compound & space group & theory & lowest optical phonon at the zone centre (negative if imaginary) [cm⁻¹] \\
\hline
Rb$_{2}$K$_{2}$CdP$_{2}$ & No. 166 & GGA-PBEsol & 44.29 \\
Sc$_{3}$Ru$_{2}$Pt & No. 123 & MACE-MPA-0 (machine-learned potential) & 84.92 \\
Ru$_{2}$CoNi$_{2}$Al$_{3}$ & No. 160 & SevenNet-0 (machine-learned potential) & 97.17 \\
barium metaniobate (BaNb$_{2}$O$_{6}$) & No. 12 & MACE-MPA-0 (machine-learned potential) & 81.50 \\
Ti$_{3}$Pt$_{2}$NiGe$_{3}$ & No. 44 & GGA-PBEsol & 96.71 \\
Sr$_{2}$IrGe & No. 38 & MACE-MPA-0 (machine-learned potential) & 57.78 \\
CaPdAuGa2 & P4/nmm & PET-OMat-S (machine-learned potential) & 45.82 \\
K$_{2}$NaBi & No. 194 & PET-OMAD-S (machine-learned potential) & 31.39 \\